First-principles data

When NaLaTl2I6 [R3] is calculated with PBEsol, the B0 is 14 GPa.